{"compound": "hexagonal Br2 P1 Pb2 Rb1", "space_group": "P-6m2, No. 187", "system": "biaxial ε∥ = +2%, (0001) plane", "method": "r2SCAN meta-GGA", "strain energy per atom [meV/atom]": 3.944, "⟨σ∥⟩ (tension positive) [GPa]": 0.977}
{"compound": "tetragonal TlAlF4 (thallium aluminum fluoride)", "space_group": "P4/mmm, No. 123", "system": "uniaxial strain ∥ [001]: +3%", "method": "DFT-LDA", "strain energy per atom [meV/atom]": 3.037, "stress along the uniaxial loading direction (positive for tension) [GPa]": 2.444}
{"compound": "tetragonal PbTiO3", "space_group": "P4mm, No. 99", "system": "uniaxial strain ∥ [110]: +4.5%", "method": "DFT-LDA", "strain energy per atom [meV/atom]": 16.88, "stress along the uniaxial loading direction (positive for tension) [GPa]": 10.13}
{"compound": "L12 LuAl3", "space_group": "Pm-3m", "system": "-1% biaxial strain in the (001) plane", "method": "PET-OMAD-S (machine-learned potential)", "strain energy per atom [meV/atom]": 1.883, "⟨σ∥⟩ (tension positive) [GPa]": -1.756}